Simulation summary

* CaBeB2O5 (#14): DFT (r2SCAN) ε(0) 9.4
* ordered Hf0.875Ti0.125O2 (#2): DFT (r2SCAN) ε(0) 20.4